Q: What does r2SCAN meta-GGA give for Ti₃Ge (space group I4̄)?
A: The shear modulus is 64.0 GPa, the Young's modulus is 164 GPa, the Poisson ratio is 0.28, the density is 5.36 g/cm³, the hydrostatic bulk modulus is 127 GPa and the universal anisotropy index is 0.32.

Q: What does r2SCAN meta-GGA give for Ta2Nb3Mo4 (space group P-3m1)?
A: The shear modulus is 72.9 GPa, the Young's modulus is 197 GPa, the Poisson ratio is 0.35, the density is 11.3 g/cm³, the hydrostatic bulk modulus is 224 GPa and the universal anisotropy index is 0.86.

Q: What does r2SCAN meta-GGA give for Ti₃Ir₂CuGa₂Al (space group Amm2)?
A: The shear modulus is 93.5 GPa, the Young's modulus is 239 GPa, the Poisson ratio is 0.28, the density is 9.48 g/cm³, the hydrostatic bulk modulus is 178 GPa and the universal anisotropy index is 0.04.

Task: estimate the r2SCAN meta-GGA result for LaZrS₃ (space group Cmcm).
Answer: shear modulus 44.7 GPa, Young's modulus 115 GPa, Poisson ratio 0.29, density 4.87 g/cm³, hydrostatic bulk modulus 90.0 GPa and universal anisotropy index 0.62

Task: estimate the r2SCAN meta-GGA result for Hf₃WFe₈ (space group R3m).
Answer: shear modulus 100 GPa, Young's modulus 252 GPa, Poisson ratio 0.25, density 11.5 g/cm³, hydrostatic bulk modulus 171 GPa and universal anisotropy index 0.09

Task: estimate the r2SCAN+rVV10 result for MgHg₃Te₄ (space group P4̄3m).
Answer: shear modulus 13.1 GPa, Young's modulus 35.6 GPa, Poisson ratio 0.36, density 6.86 g/cm³, hydrostatic bulk modulus 41.8 GPa and universal anisotropy index 1.2

Q: What does r2SCAN meta-GGA give for TiNi12Ge3 (space group P4/mmm)?
A: The shear modulus is 95.1 GPa, the Young's modulus is 248 GPa, the Poisson ratio is 0.31, the density is 9.06 g/cm³, the hydrostatic bulk modulus is 215 GPa and the universal anisotropy index is 0.60.

Q: What does r2SCAN+rVV10 give for Ba₈Sb₄H₂O (space group I4/mmm)?
A: The shear modulus is 22.6 GPa, the Young's modulus is 56.1 GPa, the Poisson ratio is 0.24, the density is 5.25 g/cm³, the hydrostatic bulk modulus is 36.6 GPa and the universal anisotropy index is 0.21.